Computed values

The N self-interstitial (N_i) in cubic BN (F-43m, No. 216) (net spin moment: 2 μB for charge +1, 1 μB for charge 0) was studied in HISS (remark: this method missed its lab check), where its trap level Et − Ev (+1/0) equals 2.19 eV and its trap depth Ec − Et (+1/0) equals 4.46 eV.

The B-S pair (BSi–SC) in 4H-SiC (global-minimum configuration found for each charge state) was studied in HSE06 (remark: its two charges lie on unlike sites or axes; not checked against measurements), where its trap level Et − Ev (+1/0) equals 2.97 eV, its pressure coefficient of the (+1/0) transition level relative to the valence band maximum equals 5 meV/GPa and its pressure coefficient of the depth of the (+1/0) charge transition level below the conduction band edge equals -3 meV/GPa.

Interstitial Mn in HfZrO4 (P-1) (an ordered alloy) was studied in DD-RSH-CAM (remark: a lower state may be missing; less sure for a partly filled d or f shell; a charge may not be stable; this method missed its lab check), where its trap level Et − Ev (+4/+3) equals 0.30 eV and its trap depth Ec − Et (+4/+3) equals 6.23 eV.

The Au-C pair (Au_Si–C_i) in Si (net spin moment: 1 μB for charge 0, 0 μB for charge -1) was studied in r2SCAN (remark: the spin is unsure; the same atoms are lower as another defect; may be a broken-symmetry spin state; this method missed its lab check), where its trap level Et − Ev (0/−1) equals 0.40 eV and its trap depth Ec − Et (0/−1) equals 0.37 eV.

Within DD-r2SCAN, F on O's site next to Hf on Al's site in theta-Al2O3 (C2/m) (in its lowest form at each charge) (remark: not checked against measurements) is found to have a trap level Et − Ev (−1/−2) of 7.46 eV, a pressure coefficient of the (-1/-2) transition level relative to the valence band maximum of 12 meV/GPa and a pressure coefficient of the depth of the (-1/-2) charge transition level below the conduction band edge of 33 meV/GPa.

The Sn-Ta pair (SnHf–TaHf) in monoclinic HfO2 (P21/c, No. 14) (net spin moment: 1 μB for charge -2, 2 μB for charge -3) was studied in HSE06 (remark: the pair isn't bound at some charges), where its trap level Et − Ev (−2/−3) equals 5.58 eV and its trap depth Ec − Et (−2/−3) equals 0.14 eV.

Be on Al's site next to Ge on Al's site in wurtzite AlN (P63mc) (in its lowest form at each charge) was studied in DD-r2SCAN (remark: the pair may not be bound; its two charges lie on unlike sites or axes; not checked against measurements), where its trap level Et − Ev (0/−2) equals 5.87 eV, its pressure coefficient of the (0/-2) transition level relative to the valence band maximum equals 30 meV/GPa and its pressure coefficient of the depth of the (0/-2) charge transition level below the conduction band edge equals 14 meV/GPa.